* Al migration along the hcp Ru (10-11)[1-210] symmetric tilt GB: r²SCAN (remark: this method missed its lab check) E(substitutional Al) − E(most stable Al state there) 0.00 eV, energy of the Al_Ru–v_Ru pair above the most favourable Al configuration there 1.96 eV
* diffusion of Al along the coincidence interface between Ir(111) and Ti-terminated TiN(111), 16:13 heterointerface supercell, azimuthal angle 13.9°, misfit strain of 0.8% and 0.8% accommodated in TiN: RPBE (remark: the same calculation in r2SCAN missed its lab check; an idealized interface) E(substitutional Al) − E(most stable Al state there) 0.00 eV